Computed values

r2SCAN predicts that AuPb2 (space group I4/mcm, tetragonal) has a mean Bader basin volume (Au) of 23.4 Å³ and a mean Bader basin volume (Pb) of 27.6 Å³.
r2SCAN gives Hf6FeZn2 (space group P-62m, hexagonal) a mean Bader basin volume (Hf) of 18.1 Å³, a mean Bader basin volume (Fe) of 20.1 Å³ and a mean Bader basin volume (Zn) of 21.6 Å³.
r2SCAN predicts that TaVCrRu (space group F-43m, cubic) has a mean Bader basin volume (Ta) of 14.1 Å³, a mean Bader basin volume (V) of 10.2 Å³, a mean Bader basin volume (Cr) of 12.7 Å³ and a mean Bader basin volume (Ru) of 19.1 Å³.
r2SCAN gives alpha-AgSbS2 (space group C2/c) a mean Bader basin volume (Ag) of 22.1 Å³, a mean Bader basin volume (Sb) of 24.0 Å³ and a mean Bader basin volume (S) of 25.5 Å³.
r2SCAN gives La2PtZn3Ge4 (space group P-4m2, tetragonal) a mean Bader basin volume (La) of 22.3 Å³, a mean Bader basin volume (Pt) of 23.3 Å³, a mean Bader basin volume (Zn) of 15.1 Å³ and a mean Bader basin volume (Ge) of 20.6 Å³.
r2SCAN predicts that MgNbRu2 (space group P4/mmm) has a mean Bader basin volume (Mg) of 4.9 Å³, a mean Bader basin volume (Nb) of 13.4 Å³ and a mean Bader basin volume (Ru) of 21.1 Å³.
r²SCAN+rVV10 gives C10H18BF3NO3PS (space group P-1, triclinic) a mean Bader basin volume (C) of 10.7 Å³, a mean Bader basin volume (H) of 6.2 Å³, a mean Bader basin volume (B) of 4.5 Å³, a mean Bader basin volume (P) of 11.0 Å³, a mean Bader basin volume (O) of 17.8 Å³ and a mean Bader basin volume (N) of 13.0 Å³.
r2SCAN predicts that V6CP2 (space group C2/m, monoclinic) has a mean Bader basin volume (V) of 10.5 Å³, a mean Bader basin volume (C) of 10.6 Å³ and a mean Bader basin volume (P) of 16.7 Å³.